DFT results

DD-RSH-CAM predicts that Sb on Te's site in BaTe2 (I4/mcm) has an acceptor level (0/-1) above E$_{v}$ of 0.35 eV and an acceptor level (0/-1) below E$_{c}$ of 0.98 eV.
DFT (r2SCAN) predicts that the Li$_{13}$Sn$_{5}$ (0001) surface (P-3m1) (top layer a half-occupied layer of Li, then Li and Sn) has a Δz of surface Li (positive away from the slab center) of -0.66 Å.
r2SCAN with HSE06 band edges gives nitrogen replacing sulfur in Y$_{3}$CuSiS$_{7}$ (P6$_{3}$) (6c position, (x, y, z) = (0.11, 0.58, 0.74), growth chemical potentials minimizing the defect's E$_{form}$) a formation energy with the Fermi level at midgap of 1.95 eV.
r2SCAN with HSE06 band edges predicts that N on As's site in cubic BAs (F-43m) has a FWHM at 300 K of the luminescence from hole capture by a centre of charge -1 of 0.42 eV.
hybrid DFT (HSE06) predicts that neodymium replacing calcium in cubic antiperovskite Ca$_{3}$BiN (remark: 4f levels left out) has a donor level (+1/0) above E$_{v}$ of 1.05 eV and a donor level (+1/0) below E$_{c}$ of 0.00 eV.
DFT (r2SCAN) predicts that a hole trapped by its own lattice distortion in olivine-type Mg$_{2}$SiSe$_{4}$ (remark: no self-trapped carrier was found) has a trapping energy of 0.00 eV.
r2SCAN+U predicts that a neutral missing iron atom in double perovskite Ca$_{2}$FeWO$_{6}$ (Fe-rich conditions) has a change in net magnetic moment of 4 μB.
r2SCAN with HSE06 band edges predicts that interstitial oxygen in LiNbO3-type ZnSnO$_{3}$ (in the growth environment that most promotes this defect) has an E$_{f}$(q = +2, E$_{F}$ = E$_{VBM}$) of 1.61 eV, an E$_{f}$(q = +1, E$_{F}$ = E$_{VBM}$) of 2.19 eV, an E$_{f}$(q = 0, E$_{F}$ = E$_{VBM}$) of 3.54 eV, an E$_{f}$(q = -1, E$_{F}$ = E$_{VBM}$) of 6.51 eV and an E$_{f}$(q = -2, E$_{F}$ = E$_{VBM}$) of 8.86 eV.
hybrid DFT (HSE06) gives a defect pair of arsenic replacing nitrogen and cadmium replacing gallium in wurtzite GaN (P6$_{3}$mc) (remark: As_N–Cd_Ga can rearrange into a lower defect) a total spin moment for q = +1 of 0 μB, a total spin moment for q = 0 of 1 μB and a total spin moment for q = -1 of 0 μB.
hybrid DFT (HSE06) gives the triclinic Ca$_{5}$(AsO$_{4}$)$_{3}$F apatite (100) surface (top layer a half-occupied layer of Ca, then 2 O, O and Ca$_{3}$As$_{3}$O$_{4}$F, from the bulk band edges) an E$_{vac}$ − E$_{CBM}$ of 1.07 eV.
hybrid DFT (HSE06) predicts that chlorine replacing oxygen in Lu$_{2}$WO$_{6}$ (P2$_{1}$2$_{1}$2$_{1}$) (4a position with (x, y, z) = (0.18, 0.64, 0.82)) has a donor level (+1/0) above E$_{v}$ of 3.78 eV and a donor level (+1/0) below E$_{c}$ of 1.19 eV.
hybrid DFT (HSE06) predicts that the YCuS$_{2}$ (100) surface (Pnma) (top layer CuS, then Y, from the bulk band edges) has an E$_{vac}$ − E$_{CBM}$ of 4.10 eV.